Calculated properties

| formula | system | theory | remark | interatomic potential energy U(r) at r = 0.125 Å [eV] | interatomic potential energy U(r) at r = 0.15 Å [eV] | interatomic potential energy U(r) at r = 0.2 Å [eV] | interatomic potential energy U(r) at r = 0.25 Å [eV] | interatomic potential energy U(r) at r = 0.3 Å [eV] | interatomic potential energy U(r) at r = 0.4 Å [eV] |
|---|---|---|---|---|---|---|---|---|---|
| isolated Si⁰–S⁰ atom pair | zero of energy at infinitely separated atoms, lowest electronic state obtained | scalar-relativistic MP2 | not checked against measurements | 11286.9 | 8266.9 | 4798.9 | 3015.5 | 2031.9 | 1100.3 |